First-principles data

Within rev-vdW-DF2, Pd8SnGe (C2/m) (remark: doubtful: it includes the strain energy of another functional's geometry) is found to have an E_mix (ref. Pd4Sn and Pd4Ge, both Cmmm) of 29.61 meV per atom.